DFT results

Calculations on Ti on a lattice site in silicon (charge 0, atom: Si with 3 Si at 2.34 Å and 1 Ti at 2.51 Å, 2.5 Å from the defect) with HSE06 ΔSCF on r²SCAN geometries (remark: such values missed their lab check; one k-point can split like atoms by about 0.3 eV; the frozen core may make Si's shifts 10 to 20% too large) yield a Si 2p core-level binding energy shift from the defect-free crystal of -0.62 eV.